We ran harmonic transition-state theory on RPBE//rev-vdW-DF2 on the reaction IrCp(CO)2* → Ir(CO)2* + (Cp)* on Ir(111) precovered with 1.9 (Cp) per nm² (1.61 nm² cell) (remark: an adsorbate's ring lies on the surface, and has nearly left its metal; the layer has a lower arrangement that the search missed; may be too fast, as any rise to the separated fragments isn't counted) and found that its log10 of the rate constant of the forward reaction in s⁻¹ at 200 °C is 8.3, its log10 of the rate constant of the forward reaction in s⁻¹ at 300 °C is 9.3 and its log10 of the rate constant of the forward reaction in s⁻¹ at 400 °C is 10.0.
When CH3OH(ads) → CH2OH(ads) + H(ads) on Mo(321) at a PhEt precoverage of 1.2 nm⁻² (1.67 nm² cell, PhEt: ethylbenzene) is calculated with harmonic transition-state theory on rev-vdW-DF2 (remark: this method missed its lab check on clean surfaces' barriers), the log10 of the rate constant of the forward reaction in s⁻¹ at 200 °C is 6.5, the log10 of the rate constant of the forward reaction in s⁻¹ at 300 °C is 7.5, the log10 of the rate constant of the forward reaction in s⁻¹ at 400 °C is 8.2 and the lg(k_rev/s⁻¹) at 300 °C, site-normalised, unit coverages is 0.7.